First-principles data

Compound; Space group; System; Method; Remark; Result
ZrHfO4; No. 7; H(i)-H(i) pair, polar orthorhombic phase, Hf and Zr in alternate (001) planes, charge -1, spin 1/2, about C1 symmetry, nucleus: Zr with 1 H at 2.10 Å and 7 O at 2.10 to 2.37 Å, with the most spin; DD-PBE0 on HSE06 geometries; "hardly checked against measurements for such a metal; this charge is never the stable one; the orbital term is left out, and may be large; the isotropic part lacks core polarization"; axial ⁹¹Zr hyperfine coupling b (A∥ = a + 2b) -8.42 MHz
Ge-I; -; C(i) center, at the measured lattice, charge 0, Cs symmetry, local vibrational mode: the 2nd highest of 3; r2SCAN meta-GGA; the ground state's spin is unsure; "share of the mode's kinetic energy (on the defect's C) 0.92; share of the mode's kinetic energy (on a Ge 1.93 Å from the defect's C, the higher in share of 2 such) 0.04; share of the mode's kinetic energy (on a Ge 1.93 Å from the defect's C, the lower in share of 2 such) 0.04; angle of the motion from a ⟨110⟩ direction (for the defect's C) 1 degrees"